NiCuAl intermetallic in P3m1 / r2SCAN / net magnetic moment μ: 0.00 Bohr magnetons per atom
zirconium titanium nitride (Zr2TiN) in R-3m, (10-14) facet, slab: large / r2SCAN / H adsorption energy (r2SCAN): -1.47 eV / ΔE_ads(OH) at the r²SCAN level: -2.998 eV / E_ads(H) − E_ads(OH) (r²SCAN): 1.52 eV
cesium hafnium oxide (Cs2HfO3) in Cmcm / r²SCAN+rVV10 / average volume per atom: 21.1 Å³ per atom
Y12Bi3NbO28 in C2/m / r²SCANh / formation energy: -3.16 eV atom⁻¹